Q: What does DD-RSH-CAM+SOC give for tellurium at the selenium position (TeSe) (site 2 of 4) in monoclinic Li2ZnSnSe4 (Pc) (1 in 16)?
A: The calculated widest gap near the Fermi level is 2.920 eV and the calculated gap between filled and empty levels is 2.920 eV.
As measured, undoped Li2ZnSnSe4 (monoclinic, Pc) has a band gap of 2.0 eV.